Simulation summary

| formula | space group | system | theory | out-of-plane displacement of outer bismuth atoms (positive away from the slab centre) [angstrom] |
|---|---|---|---|---|
| Bi1 O6 Sr4 | R-3c | (01-12) face, terminated by a half-occupied layer of Bi, with O beneath | DFT (r2SCAN) | 0.12 |